Computed values

formula	space group	system	theory	remark	result
baddeleyite-type HfO<sub>2</sub>	-	P<sub>Hf</sub>, charge -1, atom: O with 3 Hf at 2.06 to 2.11 Å, 2.8 Å from the defect	HSE06 ΔSCF on r2SCAN geometries	such values missed their lab check	O 1s binding energy shift with respect to the corresponding site in the pristine bulk -1.03 eV; O 1s core-level shift with respect to the site-averaged pristine bulk value -0.77 eV
amorphous phase of In-Ga-Zn-O with 2:1:2 cation stoichiometry	-	O atom (of a hydroxyl; neighbours Zn at 2.11 Å (which has 4 O), In at 2.28 Å (5 O), In at 2.46 Å (5 O); H at 0.985 Å; 0.99 Å from the defect) at an O vacancy holding two H (charge +2; as one H on metal and a hydroxyl; the missing O was bonded to 1 In, 1 Ga and 2 Zn; nearest metals Zn at 1.8 Å, Zn at 2.0 Å, Ga at 2.2 Å, In at 2.9 Å and Zn at 3.3 Å)	LAK ΔSCF on r2SCAN geometries	a learned potential made the glass; without the cell's charged background, about 0.2 eV higher per unit of positive charge	O 1s core-level binding energy shift relative to the O average in the defect-free film 1.35 eV
TiN(001)/m-HfO<sub>2</sub>(010)/TiN(001) stack with 3.7 extra O atoms per nm²	-	O atom (bonded to 1 H at 0.97 Å, 1 Ti at 2.05 Å and 1 Hf at 2.06 Å; bonded to the added H; 2.0 Å into the monoclinic HfO2(010) from the electrode's outer plane) at interstitial H (2.2 Å into the monoclinic HfO2(010) from the electrode's outer plane) in a stack	r2SCAN ΔSCF	atoms' shifts narrowly missed their lab check; one small model of the interface; the shift's zero is unsure by a few tenths of an eV	O 1s XPS chemical shift relative to the average binding energy 3–5.5 Å from the metal electrode in defect-free monoclinic HfO<sub>2</sub>(010) 1.06 eV
amorphous InGaZnO4	-	O atom (of a hydroxyl; neighbours Ga at 2.02 Å (which has 5 O), Zn at 2.02 Å (5 O), Ga at 2.08 Å (5 O); H at 0.970 Å; 0.97 Å from the defect) at interstitial H (charge +1; as a hydroxyl; nearest metals Ga at 2.4 Å, Ga at 2.7 Å, Zn at 2.7 Å, Ga at 2.8 Å and Ga at 3.2 Å)	LAK ΔSCF on r2SCAN geometries	a learned potential made the glass; includes a lasting rearrangement of the glass; without the cell's charged background, about 0.2 eV higher per unit of positive charge	O 1s core-level binding energy shift relative to the O average in the defect-free film 2.09 eV
amorphous Al2O3 between TiN(001) electrodes with 5.2 more O per nm²	-	O atom (bonded to 1 Ti at 1.79 Å and 2 Al at 1.93 to 1.97 Å; 3.0 Å from the defect's centre; 1.9 Å into the amorphous Al2O3 from the electrode's outer plane) at O on N's site (in the electrode's outer plane) in a stack	PBEsol ΔSCF on r2SCAN geometries	atoms' shifts narrowly missed their lab check; one small model of the interface; the stack has a lower, rebuilt form	XPS binding-energy shift of O 1s from the same atom's defect-free value 0.08 eV; initial-state contribution to the O 1s core-level shift relative to the same atom without the defect 0.07 eV; final-state (screening) contribution to the O 1s binding energy shift relative to the same atom in the defect-free structure 0.01 eV
bare W(110) surface	-	O atom (bonded to C, and to 2 W of the surface; one of 2 alike) of intact adsorbed Mo(CO)6, coverage 0.88 per nm²	PBEsol ΔSCF on r2SCAN+rVV10 geometries	not checked against measurements; at best metastable, as a reacted form is lower	core-level shift (CLS) of O 1s, after addition of the surface's pre-adsorption work function, with respect to O bound to C in the free hexacarbonylmolybdenum(0) molecule -3.29 eV
amorphous phase of In-Ga-Zn-O with 2:2:1 cation stoichiometry	-	hydroxyl's O at interstitial H (charge +1)	HSE06 ΔSCF on r2SCAN geometries	a learned potential made the glass; without the cell's charged background, about 0.2 eV higher per unit of positive charge; some sites include a lasting rearrangement of the glass	relative O 1s binding energy (O mean in the defect-free film set to zero), mean across the 4 sites with 2 In + 1 Zn coordination 1.10 eV; O 1s XPS binding-energy shift from the element's average in the defect-free film (mean over the 3 sites 3-fold coordinated by In) 1.34 eV; relative O 1s binding energy (O mean in the defect-free film set to zero), mean across the 5 sites with 1 In + 1 Ga coordination 1.19 eV; O 1s core-level shift (CLS) averaged over the 4 sites with 1 In, 1 Ga and 1 Zn as bonded neighbours, referenced to the mean O binding energy in the defect-free film 1.87 eV; relative O 1s binding energy (O mean in the defect-free film set to zero), mean across the 3 sites with 1 In + 1 Zn coordination 1.09 eV
rutile SnO<sub>2</sub>	-	(Al<sub>Sn</sub>–Ta<sub>Sn</sub>) defect complex, charge 0, atom: O with 1 Ta at 1.95 Å, 1 Al at 2.08 Å and 1 Sn at 2.10 Å, 1.9 Å from the defect	r2SCAN ΔSCF	such values missed their lab check	ΔBE(O 1s) vs. defect-free bulk 0.05 eV; initial-state contribution to the O 1s core-level shift relative to the perfect crystal 0.13 eV; screening contribution to the O 1s binding-energy shift with respect to the pristine crystal -0.08 eV
a-InGaO (In:Ga = 1:5)	-	O atom (of a hydroxyl; neighbours Ga at 2.00 Å (which has 4 O), In at 2.05 Å (6 O); H at 0.979 Å; 0.98 Å from the defect) at interstitial H (charge -1; as a hydroxyl; nearest metals Ga at 2.5 Å, In at 2.6 Å, Ga at 2.7 Å, Ga at 3.0 Å and Ga at 3.1 Å)	LAK ΔSCF on r2SCAN geometries	a learned potential made the glass; metals trap two of the electrons, and in HSE06 such forms are almost never as stable as charge +1; without the cell's charged background, about 0.2 eV higher per unit of positive charge	O 1s core-level binding energy shift relative to the O average in the defect-free film 0.28 eV
amorphous phase of In-Ga-Zn-O with 3:2:1 cation stoichiometry	-	O atom (neighbours Ga at 1.92 Å (which has 5 O), In at 2.09 Å (5 O), In at 2.16 Å (6 O), In at 2.47 Å (5 O); 3.69 Å from the defect) at an O vacancy (charge +2; the missing O was bonded to 2 In and 2 Ga; nearest metals In at 2.2 Å, Ga at 2.2 Å, Ga at 2.3 Å, In at 2.4 Å and In at 3.0 Å)	LAK ΔSCF on r2SCAN geometries	not checked against measurements; a learned potential made the glass; includes a lasting rearrangement of the glass; without the cell's charged background, about 0.2 eV higher per unit of positive charge	O 1s core-level binding energy shift relative to the O average in the defect-free film -0.34 eV
ordered Hf<sub>0.5</sub>Zr<sub>0.5</sub>O<sub>2</sub>	Pc	O<sub>i</sub>, polar orthorhombic phase, Hf and Zr in alternate (001) planes, charge 0, on the O site with 2 Zr at 2.04 to 2.16 Å and 1 Hf at 2.13 Å, atom: O with 1 O at 1.46 Å, 2 Zr at 2.08 to 2.13 Å and 1 Hf at 2.73 Å, bonded to the defect's own O	PBEsol ΔSCF on r2SCAN geometries	such values missed their lab check	O 1s binding energy shift with respect to the corresponding site in the pristine bulk 2.38 eV; O 1s core-level shift with respect to the site-averaged pristine bulk value 2.16 eV
a-InZnO (In:Zn = 1:3)	-	O atom (neighbours Zn at 1.99 Å (which has 4 O), Zn at 2.04 Å (5 O), Zn at 2.05 Å (5 O), In at 2.14 Å (5 O); 3.56 Å from the defect) at an O vacancy (charge 0; the missing O was bonded to 2 In and 2 Zn; nearest metals In at 1.7 Å, Zn at 2.3 Å, In at 2.5 Å, Zn at 2.6 Å and Zn at 3.1 Å)	HSE06 ΔSCF on r2SCAN geometries	not checked against measurements; a learned potential made the glass; it may ionize in a larger cell; includes a lasting rearrangement of the glass	O 1s core-level binding energy shift relative to the O average in the defect-free film -0.24 eV
amorphous In-Ga-Zn oxide (In:Ga:Zn = 3:1:2)	-	O atom (of a hydroxyl; neighbours Ga at 1.91 Å (which has 5 O), Zn at 2.02 Å (4 O); H at 0.989 Å; 0.99 Å from the defect) at interstitial H (charge -1; as a hydroxyl; nearest metals Zn at 2.3 Å, Ga at 2.4 Å, Zn at 2.7 Å, In at 2.8 Å and Ga at 2.8 Å)	r2SCAN ΔSCF	a learned potential made the glass; it may ionize in a larger cell; metals trap two of the electrons, and in HSE06 such forms are almost never as stable as charge +1; includes a lasting rearrangement of the glass; without the cell's charged background, about 0.2 eV higher per unit of positive charge	O 1s core-level binding energy shift relative to the O average in the defect-free film 1.20 eV
amorphous phase of In-Ga-Zn-O with 4:1:1 cation stoichiometry	-	O atom (neighbours In at 2.06 Å (which has 5 O), In at 2.13 Å (5 O), In at 2.21 Å (5 O), In at 2.45 Å (5 O); 2.4 Å from the defect) at an O vacancy (charge +2; the missing O was bonded to 2 In and 2 Ga; nearest metals Ga at 2.2 Å, In at 2.3 Å, In at 2.5 Å, Ga at 2.8 Å and Zn at 3.3 Å)	LAK ΔSCF on r2SCAN geometries	not checked against measurements; a learned potential made the glass; includes a lasting rearrangement of the glass; without the cell's charged background, about 0.2 eV higher per unit of positive charge	O 1s core-level binding energy shift relative to the O average in the defect-free film 0.43 eV
amorphous ZrO2 on amorphous SiO2	-	O atom (bonded to 2 Si at 1.63 to 1.64 Å with an angle of 129°; 6.1 Å into the amorphous SiO2 from the interface) in a stack	r2SCAN ΔSCF on HSE06 geometries	atoms' shifts narrowly missed their lab check; one small model of the interface; includes this model's interface dipole	core-level shift (CLS) of O 1s from its mean binding energy at interior sites of the amorphous ZrO<sub>2</sub> 1.92 eV
amorphous phase of In-Ga-Zn-O with 2:1:1 cation stoichiometry	-	O atom (neighbours Ga at 1.91 Å (which has 4 O), Zn at 1.96 Å (4 O), In at 2.24 Å (6 O), In at 2.33 Å (6 O); 2.3 Å from the defect) at an O vacancy (charge +2; the missing O was bonded to 1 In and 2 Ga; nearest metals In at 2.0 Å, Ga at 2.6 Å, Ga at 2.7 Å, Zn at 3.1 Å and Zn at 3.3 Å)	HSE06 ΔSCF on r2SCAN geometries	not checked against measurements; a learned potential made the glass; without the cell's charged background, about 0.2 eV higher per unit of positive charge	O 1s core-level binding energy shift relative to the O average in the defect-free film 0.54 eV
fluorinated wurtzite ZnO(10-10), with 11.9 F per nm²	-	O atom (in CHO2; bonded to C, and to 2 Zn of the surface) of reacted HCOOH (split into CHO2 (on Zn) and H (on O)), coverage 0.75 per nm²	r2SCAN ΔSCF on r2SCAN+rVV10 geometries	not checked against measurements; the surface is metastable, as it has a lower form; other products may be lower	O 1s binding energy minus that of O bonded to C in gaseous HCOOH -0.03 eV; O 1s initial-state shift vs. C-bound O in HCOOH(g) 2.12 eV; screening contribution to the O 1s binding energy shift with respect to O bound to C in gaseous HCOOH -2.15 eV
clean C54-TiSi<sub>2</sub>(001) slab	-	O atom (in CO; bonded to C) of reacted CoCp(CO)2 (split into C5H5Co (on Si and Ti), CO (on Ti) and CO (on Si and Ti)), coverage 0.64 per nm²	PBEsol ΔSCF on r2SCAN+rVV10 geometries	not checked against measurements; the thin slab distorts; the surface is metastable, as it has a lower form; other products may be lower	core-level O 1s binding-energy shift (relative to O bonded to C in gaseous CoCp(CO)2, after adding the adsorbate-free surface's work function) -3.02 eV
amorphous phase of In-Ga-Zn-O with 4:2:3 cation stoichiometry	-	O atom (neighbours Zn at 1.99 Å (which has 4 O), In at 2.07 Å (4 O), In at 2.10 Å (6 O), Zn at 2.47 Å (4 O); 2.62 Å from the defect) at interstitial H (charge -1; as H on metal; nearest metals Zn at 1.7 Å, In at 2.0 Å, Zn at 2.4 Å, Ga at 3.2 Å and In at 3.2 Å)	r2SCAN ΔSCF	not checked against measurements; a learned potential made the glass; usually not the lowest form at this charge; without the cell's charged background, about 0.2 eV higher per unit of positive charge	O 1s core-level binding energy shift relative to the O average in the defect-free film -0.44 eV
a-InGaO (In:Ga = 3:1)	-	O atom (neighbours Ga at 1.78 Å (which has 4 O), In at 2.15 Å (6 O), In at 2.15 Å (5 O); 3.81 Å from the defect) at interstitial H (charge -1; as H on metal; nearest metals In at 1.8 Å, In at 1.9 Å, Ga at 3.1 Å, In at 3.2 Å and In at 3.4 Å)	HSE06 ΔSCF on r2SCAN geometries	not checked against measurements; a learned potential made the glass; usually not the lowest form at this charge; includes a lasting rearrangement of the glass; without the cell's charged background, about 0.2 eV higher per unit of positive charge	O 1s core-level binding energy shift relative to the O average in the defect-free film -0.07 eV
hydroxylated monoclinic ZrO2(-111), with 4.5 bridging OH per nm²	-	O atom (in C4H10O3P; bonded to H and P, and to Zr of the surface; donating an H bond to O) of reacted BuPO3H2 (split into C4H10O3P (on Zr) and H (on O)), coverage 0.75 per nm²	PBEsol ΔSCF on r2SCAN+rVV10 geometries	not checked against measurements; other products may be lower	core-level O 1s binding-energy shift (relative to O bonded to H and P in gaseous BuPO3H2) -1.95 eV
amorphous SiO2 with 4.1 OH per nm²	-	O atom (in C4H11OSi; bonded to C and Si; accepting an H bond from O) of the adsorbed product of the step O-H* + SiMe3(OEt) → O-SiMe2(OEt)* + CH4, coverage 0.69 per nm²	HSE06 ΔSCF on r2SCAN+rVV10 geometries	not checked against measurements; one small patch, and a learned potential made the glass; the surface is metastable, as it has a lower form; the product may have lower forms	core-level O 1s binding-energy shift (relative to O bonded to C and Si in gaseous SiMe3(OEt)) 0.63 eV
amorphous Al2O3 on amorphous InGaZnO4	-	O atom (bonded to 1 H at 0.99 Å, 1 Ga at 1.88 Å and 1 In at 2.23 Å; bonded to the added H; 3.8 Å into the amorphous InGaZnO4 from the interface) at interstitial H (charge +1; 4.7 Å into the amorphous InGaZnO4 from the interface) in a stack	PBEsol ΔSCF on HSE06 geometries	atoms' shifts narrowly missed their lab check; one small model of the interface; includes a wider rearrangement of the stack; not converged with the cell's size	XPS binding-energy shift of O 1s from the same atom's defect-free value 1.50 eV; initial-state contribution to the O 1s core-level shift relative to the same atom without the defect 0.83 eV
SiO<sub>2</sub>/4H-SiC (polar faces)	-	O atom (bonded to 3 Si at 1.75 to 1.78 Å; 1.8 Å from the defect's centre; 4.0 Å into the amorphous SiO2 from the interface at the Si face (0001) of 4H-SiC) at a Si dangling bond (backed by three O) (charge +1; 4.3 Å into the amorphous SiO2 from the interface at the Si face (0001) of 4H-SiC) in a stack	r2SCAN ΔSCF on HSE06 geometries	atoms' shifts narrowly missed their lab check; one small model of the interface	XPS binding-energy shift of O 1s from the same atom's defect-free value 2.83 eV
structural model 2 of SiO<sub>2</sub> on (110)-oriented Si	-	O atom (bonded to 2 Si at 1.61 Å with an angle of 123°; 3.5 Å from the defect's centre; 0.4 Å into the amorphous SiO2 from the interface) at a Si dangling bond (backed by three Si, a centre of the Pb family) (charge +1; 2.6 Å into the Si from the interface) in a stack	r2SCAN ΔSCF on HSE06 geometries	atoms' shifts narrowly missed their lab check; one small model of the interface	O 1s binding energy shift relative to the average inside the defect-free amorphous SiO<sub>2</sub> -0.65 eV
bixbyite In2O3	Ia-3	F on O's site next to a vacancy of In, charge -2, on the In site with 6 O at 2.18 Å, atom: O with 3 In at 2.04 to 2.13 Å, 2.4 Å from the defect	r2SCAN ΔSCF	such values missed their lab check	ΔBE(O 1s) vs. defect-free bulk -1.53 eV; initial-state contribution to the O 1s core-level shift relative to the perfect crystal -1.63 eV; screening contribution to the O 1s binding-energy shift with respect to the pristine crystal 0.10 eV
amorphous phase of In-Ga-Zn-O with 1:1:2 cation stoichiometry	-	O atom (of a hydroxyl; neighbours Zn at 2.05 Å (which has 5 O), In at 2.24 Å (6 O), Zn at 2.24 Å (4 O); H at 0.972 Å; 0.97 Å from the defect) at interstitial H (charge -1; as a hydroxyl; nearest metals Zn at 2.5 Å, In at 2.6 Å, Zn at 2.6 Å, Zn at 2.9 Å and Zn at 3.0 Å)	LAK ΔSCF on r2SCAN geometries	a learned potential made the glass; it may ionize in a larger cell; metals trap two of the electrons, and in HSE06 such forms are almost never as stable as charge +1; includes a lasting rearrangement of the glass; without the cell's charged background, about 0.2 eV higher per unit of positive charge	O 1s core-level binding energy shift relative to the O average in the defect-free film 1.08 eV
amorphous In-Ga-Zn oxide (In:Ga:Zn = 1:4:1)	-	O atom (neighbours Ga at 1.91 Å (which has 5 O), Ga at 1.98 Å (6 O), In at 2.13 Å (5 O); 2.95 Å from the defect) at an O vacancy holding one H (charge -1; as H on metal; the missing O was bonded to 3 Ga; nearest metals Ga at 1.8 Å, Ga at 2.2 Å, Ga at 2.4 Å, Ga at 2.8 Å and Zn at 3.2 Å)	HSE06 ΔSCF on r2SCAN geometries	not checked against measurements; a learned potential made the glass; it may ionize in a larger cell; metals trap two of the electrons, and in HSE06 such forms are almost never as stable as charge +1; without the cell's charged background, about 0.2 eV higher per unit of positive charge	O 1s core-level binding energy shift relative to the O average in the defect-free film -0.42 eV
clean NiAl(110) slab	-	O atom (in CO; bonded to C) of reacted Cr(CO)6 (split into C5CrO5 (on Al and Ni) and CO (on Ni)), coverage 1.08 per nm²	RPBE ΔSCF on r2SCAN+rVV10 geometries	not checked against measurements; other products may be lower	chemical shift of the oxygen 1s binding energy relative to oxygen bonded to carbon in Cr(CO)<sub>6</sub> vapour, corrected by adding the work function of the adsorbate-free surface -2.79 eV
OH/H-terminated Si(100)-(2×1) (one of each per dimer, all OH on the same side of the dimer row)	-	O atom (in a molecule with no bond to the surface; bonded to H and C; donating an H bond to O) of intact adsorbed acetic acid, coverage 0.85 per nm²	PBEsol ΔSCF on r2SCAN+rVV10 geometries	not checked against measurements; at best metastable, as a reacted form is lower	XPS chemical shift of O 1s vs. O bonded to H and C in the free AcOH molecule -2.10 eV
β-Ga2O3	C2/m	C on O's site next to a vacancy of O, charge 0, on the Ga site with 4 O at 1.84 to 1.87 Å, the O site with 3 Ga at 1.84 to 1.94 Å and the O site with 4 Ga at 1.87 to 2.07 Å, atom: O with 4 Ga at 1.82 to 2.23 Å, 2.7 Å from the defect	HSE06 ΔSCF on r2SCAN geometries	such values missed their lab check	O 1s binding energy shift with respect to the corresponding site in the pristine bulk -0.86 eV; O 1s core-level shift with respect to the site-averaged pristine bulk value -0.76 eV
amorphous phase of In-Ga-Zn-O with 1:2:1 cation stoichiometry	-	O atom (of a hydroxyl; neighbours Ga at 1.88 Å (which has 4 O), Ga at 2.04 Å (5 O); H at 0.966 Å; 0.97 Å from the defect) at interstitial H (charge -1; as a hydroxyl; nearest metals Ga at 2.5 Å, Ga at 2.6 Å, Ga at 2.9 Å, Ga at 3.0 Å and Zn at 3.2 Å)	HSE06 ΔSCF on r2SCAN geometries	a learned potential made the glass; metals trap two of the electrons, and in HSE06 such forms are almost never as stable as charge +1; without the cell's charged background, about 0.2 eV higher per unit of positive charge	O 1s core-level binding energy shift relative to the O average in the defect-free film 1.78 eV